First-principles data

Crystal  Symmetry  System  Method  Remark  Result
layered hexagonal GaN co-doped with 4.17 cat% Mg and 2.08 cat% Ta, held flat  -  relaxed lattice parameters and positions (zero stress), one Ga45Mg2TaN48 SQS, no configurational averaging  HSE06 on r2SCAN+rVV10 geometries  this method missed its lab check  computed band gap (counting any defect levels) 2.68 eV
Si(100)-(2×1), with one F on each dimer atom  -  etch step (*Si)2(*SiF)SiF + H2O(g) → (*Si)2SiF(OH) + *SiHF (H2O breaking the Si-Si dimer bond), 1.18 nm² cell  HSE06-D3(BJ)//r2SCAN+rVV10 with a ωB97M-V cluster correction  not checked against measurements  adsorption energy E_ads before reaction (negative = exothermic) -0.55 eV
alpha-Al2O3  R-3c, No. 167  gallium–silicon complex (GaAl–SiAl), charge +1, atom: Ga with 6 O at 1.88 to 2.18 Å, part of the defect  HSE06 ΔSCF on r2SCAN geometries  such values missed their lab check, which had only other elements  Ga 2p core-level binding energy shift relative to substitutional Ga on the Al site in charge state 0 0.45 eV
non-crystalline SiBCN with 8 atom % H (represented by Si28B24N54C8H10)  -  reaction B-C + HBr → B-Br + H-C of one molecule with one B-C bond, at one 1.72 Å bond picked for a low transition state, with the attacked B bonded to 1 N and 2 C, and the leaving C to 4 B at angles of 87°, 109° and 119° to the bond, before the molecule comes  r2SCAN+rVV10  the glass is a bond-switching model  Bader charge on the attacked B atom 1.93 e; Bader charge of the leaving carbon -2.48 e
one Cl atom replacing one O atom in amorphous In-Ga-Zn oxide (In:Ga:Zn atomic ratio 4:2:3)  -  at an O site with original In–O bond lengths of 2.10, 2.11 and 2.18 Å  HISS  a learned potential made the glass; not checked against measurements; one site in one model; may include the glass's own relaxation; includes a lasting rearrangement of the glass  (−/+) charge transition level below the CBM -0.68 eV
RhO(acac) surface species on the (100) facet of Rh  -  acac: acetylacetonate  RPBE//rev-vdW-DF2  the same calculation in rev-vdW-DF2 missed its lab check  formation energy ΔEf with respect to solid rhodium and gaseous CH4, H2O and H2 7.50 eV
amorphous In-Ga-Zn oxide (In:Ga:Zn = 3:2:1)  -  In atom (bonded to 6 O; 3.04 Å from the defect) at interstitial H (charge +1; as a hydroxyl; nearest metals In at 2.6 Å, In at 2.6 Å, Ga at 2.6 Å, Ga at 2.7 Å and In at 3.0 Å)  HSE06 on r2SCAN geometries  such values missed their lab check, which had only other elements; a learned potential made the glass  ¹¹⁵In quadrupolar coupling constant C_Q 93 MHz
perovskite superlattice with SrTiO3 and CaTiO3 layered parallel to the (110) plane  -  3 and 1 cation planes in turn, stress-free, space group Pnc2, pseudocubic axes a ≤ b  PBEsol on r2SCAN+rVV10 geometries  this method missed its lab check  optical dielectric constant along the a axis 6.22; ε∞ along b 6.22; cc component of the high-frequency dielectric tensor ε∞ 5.92